Computed values

rhombohedral Hg$_3$PbS$_3$Te in R3m, rhombohedral | PBEsol | heat of formation -0.1 eV per atom
monoclinic strontium yttrium ruthenate (Sr$_2$YRuO$_6$) in C2/m, monoclinic | r2SCAN | heat of formation -2.8 eV per atom
tetragonal Ag$_5$Nb in P4/mmm, tetragonal | r2SCAN | heat of formation 0.1 eV per atom
cubic Rh$_7$W in Fm$\bar{3}$m, cubic | r2SCAN | heat of formation -0.1 eV per atom
C12H10Cl2ZnN2O4 in P-1 | MACE-MPA-0+D3(BJ) (machine-learned potential) (remark: doubtful: it relaxed to a cell whose proportions differ from the given one's by over 8%) | heat of formation -0.5 eV per atom
rhombohedral In$_2$Ta$_3$S$_6$ in R32, rhombohedral | PBEsol | heat of formation -1.0 eV per atom
trigonal ZnMg$_2$S$_2$Te in P3m1, trigonal | PBEsol | heat of formation -0.9 eV per atom
cubic SnPd$_3$ in Fm$\bar{3}$m, cubic | RPA@r2SCAN (remark: doubtful: it includes the strain energy of another functional's geometry) | heat of formation -0.5 eV per atom
Ir4HgGa3 in P4/mmm | SCAN+rVV10 (remark: doubtful: it includes the strain energy of another functional's geometry) | heat of formation -0.1 eV per atom
monoclinic Cr$_2$Mo$_2$C$_3$ in C2/m, monoclinic | r2SCAN | heat of formation 0.0 eV per atom
trigonal Cd$_2$PtY$_3$ in P$\bar{3}$m1, trigonal | TM (remark: doubtful: it includes the strain energy of another functional's geometry) | heat of formation -0.6 eV per atom
monoclinic ZrTi$_2$SiGe$_5$ in C2, monoclinic | SCAN+rVV10 (remark: doubtful: it includes the strain energy of another functional's geometry) | heat of formation -0.5 eV per atom
MnCu5As in P4/mmm | PBEsol | heat of formation 0.2 eV per atom
cubic Ni$_7$W in Fm$\bar{3}$m, cubic | PBEsol | heat of formation 0.0 eV per atom
AgAu3Al4O8 in Imm2 | LDA (remark: doubtful: it includes the strain energy of another functional's geometry) | heat of formation -2.3 eV per atom
tetragonal Cd$_5$Se$_4$Te in I4/mmm, tetragonal | LDA (remark: doubtful: it includes the strain energy of another functional's geometry) | heat of formation -0.4 eV per atom